compound & system & theory & spin population summed over all Ni atoms [electrons] & spin population summed over all O atoms [electrons] & spin population summed over all Zr atoms [electrons] \\
\hline
m-zirconium dioxide & point defect Ni_Zr, charge state -1, total spin 1/2, approximate point group C1 & PBEsol on HSE06 geometries & 0.77 & 0.21 & 0.02 \\